At the HSE06 level, ordered Sn0.75Ge0.25Br2 (R-3m) shows a calculated direct band gap of 2.67 eV, a calculated electronic band gap Eg with SOC included of 2.61 eV and a calculated lowest direct bandgap including spin-orbit interaction of 2.61 eV. According to r2SCAN, Hf2ZrCu4Ge4 (Immm) has a maximum ρλ over the transport axes of 21.9 ×10⁻¹⁶ Ω m². According to HSE06, GeO2 (C2221) has a calculated direct band gap of 5.53 eV and a calculated electronic band gap Eg with SOC included of 5.51 eV. In experiments on GeO2 (amorphous), the optical gap is 5.6 eV (absorption edge, fused glass). In experiments on GeO2 (rutile, P42/mnm), the band gap is 4.68 eV. According to r2SCAN, intermetallic Mg2ZnIn (Pmmm) has an interband imaginary permittivity ε″ at 0.5 eV of 56, an interband imaginary permittivity ε″ at 0.75 eV of 21, an interband imaginary permittivity ε″ at 1 eV of 14, an interband imaginary permittivity ε″ at 1.25 eV of 26, an interband imaginary permittivity ε″ at 1.5 eV of 18 and an interband imaginary permittivity ε″ at 2 eV of 25.